compound & symmetry & case & functional & remark & result \\
\hline
the gas-phase dissociative ionization e⁻ + CrO2Cl → CrOCl⁺ + O + 2 e⁻ & - & - & r²SCAN-D4//ωB97X-D3(BJ) & not checked against measurements; the double hybrid and the other functionals disagree; a ground state's spin is unsure & thermochemical threshold energy at 0 K 14.28 eV \\
HfF4(100) & - & reaction Hf* + 4 F* + TMEDA(g) → Hf vacancy + HfF4(TMEDA)(g) (TMEDA = tetramethylethylenediamine) at a top Hf atom (originally bonded to 6 F), 1.52 nm² cell & r²SCAN+rVV10 & not checked against measurements & overall reaction energy per atom removed 1.49 eV \\
atomic Cl adsorbed on Mo(110), with half a layer of O in threefold hollows (2×1) & - & coverage 0.89 per nm² & r²SCAN+rVV10 & - & net Bader charge on the adsorbate -0.54 e; work function change on adsorption 0.05 eV; magnitude of the adsorbate's Hirshfeld spin moment 0.00 μB \\
α-GaN & - & arsenic on the gallium site (AsGa), ground-state structure at each charge state q & HSE06 & not checked against measurements & lowest principal value of the elastic dipole (positive if it expands the crystal) (charge 0) 3.2 eV; middle principal value of the elastic dipole (positive if it expands the crystal) (charge 0) 3.2 eV; highest principal value of the elastic dipole (positive if it expands the crystal) (charge 0) 15.3 eV \\
Hf$_{2}$CuSb$_{3}$ & P-4m2, #115 & after r2SCAN structural relaxation & r²SCAN+SOC & - & product ρλ of resistivity and mean free path (constant mean free path, along a) 14.3 ×10⁻¹⁶ Ω m²; product ρλ of resistivity and mean free path (constant mean free path, along c) 37.4 ×10⁻¹⁶ Ω m²; product ρλ of resistivity and mean free path (constant mean free path, from the conductivity's mean over directions) 18.0 ×10⁻¹⁶ Ω m² \\
α-cristobalite SiO$_{2}$(101) surface with 4.9 single silanol groups per nm² & - & C atom (in CH3Cl3MoO; bonded to 3 H and O) of the adsorbed product of the step O-MoCl4* + MeOH → O-MoCl3(OMe)* + HCl (earlier: MoCl5 binds at O-H and loses Cl as HCl), adsorbate coverage of 0.61 per nm² & r²SCAN on r²SCAN+rVV10 geometries & the product may have lower forms & Bader charge of C (ground state) 0.45 e; Bader charge of C (with the core hole, counting its charge) -0.55 e; adsorbate's gain of Bader electrons with the core hole (which overstates the charge transfer) 0.16 \\
adsorbate-free Cu(111) & - & reacted SiHCl3 (split into Cl2HSi (on Cu) and Cl (on Cu)), adsorbate coverage of 1.14 per nm² & r²SCAN on r²SCAN+rVV10 geometries & other products may be lower & work function with the adsorbate 5.18 eV \\
bare Ru(0001) substrate & - & ordered monolayer of the alcohol C18H38O (R-OH → RO* + ½ H2, R = octadecyl), molecules packed at 5.29 per nm², 1 to a cell & BEEF-vdW on rev-vdW-DF2 geometries & this kind of calculation missed its lab check; such changes were mostly too negative & change in work function on coating -1.98 eV \\